DFT results

We ran PBEsol on ZrO2 (space group P42/nmc) (+4.5% shear strain between [100] and [001]) and found that its strain energy per atom is 2.328 meV/atom and its τ<sub>shear</sub> is 1.436 GPa. When Mg<sub>2</sub>S<sub>3</sub>TeZn<sub>2</sub> (space group Cm, no. 8) is calculated with PBEsol, the average volume per atom is 23 Å³ per atom. When AlLaLi<sub>2</sub>Te<sub>4</sub> (space group P2/m, no. 10) is calculated with PBEsol, the average volume per atom is 27 Å³ per atom. We ran vdW-DF-cx on PbPt<sub>4</sub> (space group I4/m, no. 87) and found that its mean density of states in a window of roughly ±0.2 eV centred on E<sub>F</sub> is 0.866 states/eV per atom. When LaPtIn3 (space group I4mm) (+1% biaxial strain in the (001) plane) is calculated with r2SCAN+D3(BJ)-ATM+SOC, the average volume per atom is 25 Å³ per atom. We ran GFN1-xTB (tight binding) on C<sub>6</sub>HfSi<sub>5</sub> (space group R3, no. 146) (remark: doubtful) and found that its conduction-band effective mass is 5.30 mₑ. We ran r2SCAN on Ga<sub>4</sub>Ta<sub>2</sub>Zr (space group I4/mmm, no. 139) and found that its mean density of states in a window of roughly ±0.2 eV centred on E<sub>F</sub> is 0.223 states/eV per atom. When CoGaMn<sub>2</sub> (space group F-43m, no. 216) (+3.6% equibiaxial strain in (001), other strain components zero) is calculated with SevenNet-l3i5 (machine-learned potential), the lowest zone-center optical phonon frequency (negative if imaginary) is 33.83 cm⁻¹. We ran PET-OMat-S (machine-learned potential) on Ga3AlP3N (space group Pmm2) and found that its ΔH<sub>f</sub> is -0.4 eV per atom. When tetragonal perovskite barium plumbate is calculated with r2SCAN50, the calculated VBM–CBM gap is 2.9 eV. When I<sub>6</sub>VZr (space group P-31m, no. 162) (at 2 GPa) is calculated with r2SCAN+D3(BJ) (remark: not the ground state; without LO-TO splitting), the ω<sub>max</sub>(Γ) is 224 cm⁻¹. We ran BLYP on Co<sub>2</sub>GaLiO<sub>4</sub> (space group I-42m, no. 121) (remark: not the ground state) and found that its average volume per atom is 12 Å³ per atom. When InNaSeTe (space group R3m, no. 160) is calculated with SCAN0, the average volume per atom is 34 Å³ per atom. When AuPtSr<sub>2</sub> (space group P4/mmm, no. 123) is calculated with HSE06, the lowest zone-center optical phonon frequency (negative if imaginary) is 55.48 cm⁻¹. When Fe<sub>2</sub>Gd (space group F-43m, no. 216) is calculated with r2SCAN (remark: doubtful), the lowest zone-center optical phonon frequency (negative if imaginary) is 125.5 cm⁻¹. We ran r2SCAN on L12 titanium trialuminide (space group Pm-3m, no. 221) (remark: without LO-TO splitting) and found that its ω<sub>max</sub>(Γ) is 362 cm⁻¹. We ran LDA on CdO<sub>16</sub>W<sub>4</sub>Zn<sub>3</sub> (space group P2, no. 3) and found that its calculated VBM–CBM gap is 2.8 eV. When Pt<sub>2</sub>ScZn (space group I4/mmm, no. 139) is calculated with r2SCAN+SOC, the mean density of states in a window of roughly ±0.2 eV centred on E<sub>F</sub> is 0.294 states/eV per atom and the average Fermi velocity is 7.153 10⁵ m/s. We ran HSE06 on Ti3CN2 (space group Cm) and found that its mean density of states in a window of roughly ±0.2 eV centred on E<sub>F</sub> is 0.434 states/eV per atom. When NaKInGaF6 (space group F-43m) (+1.5% shear strain between [001] and [110]) is calculated with HSE06, the average nearest-neighbor distance is 2.150 Å, the minimum first-shell coordination distance d<sub>min</sub> of Ga is 1.903 Å and the maximum first-shell bond length around gallium is 1.905 Å. We ran r2SCAN+SOC on AgGaZr<sub>4</sub> (space group I422, no. 97) (-2.4% [100] uniaxial strain) and found that its mean density of states in a window of roughly ±0.2 eV centred on E<sub>F</sub> is 1.079 states/eV per atom. When PbC2N2S2 (space group P-1) is calculated with r2SCAN+rVV10, the ΔH<sub>f</sub> is 0.0 eV per atom. In experiments on PbC2N2S2 (C2/c), the formation enthalpy is 115.06 kJ/mol. We ran HSEsol on Cu<sub>2</sub>V (space group Cmcm, no. 63) and found that its average volume per atom is 12 Å³ per atom. When Fr2AgInCl6 (space group Fm-3m) is calculated with PBEsol (remark: doubtful), the directionally averaged hole effective mass (harmonic mean) is 0.633 mₑ.